CHGNet 0.3.0 (machine-learned potential) run on hexagonal ScV2 (space group #191), biaxially strained by +3% in the (0001) plane finished: energy relative to the unstrained cell = 17.38 meV/atom, mean in-plane stress, positive in tension = 4.132 GPa
DFT-r2SCAN run on rhombohedral Rb2K2ZnP2 (space group #166), +3.6% [1-100] uniaxial strain finished: energy relative to the unstrained cell = 3.273 meV/atom, uniaxial stress, positive in tension = 0.813 GPa
PET-MAD-S 1.6 (machine-learned potential) run on Zn2SiO4-II, under uniaxial strain of -3% in the [001] direction, other dimensions fixed finished: energy relative to the unstrained cell = 6.333 meV/atom, uniaxial stress, positive in tension = -6.010 GPa
PET-MAD-S 1.6 (machine-learned potential) run on monoclinic Y4CNS2 (space group #10), (001)-plane biaxial strain: +1.6%, cell clamped out of plane finished: energy relative to the unstrained cell = 7.282 meV/atom, mean in-plane stress, positive in tension = 3.835 GPa